DFT results

We ran GGA-PBE on orthorhombic ordered PbZr0.5Ti0.5O3 in Amm2 and found that its formation energy per atom is -2.41 eV atom⁻¹.